Simulation summary

compound & space group & method & calculated band gap [eV] \\
\hline
GeSiON2 & Cm & r2SCAN meta-GGA & 4.21 \\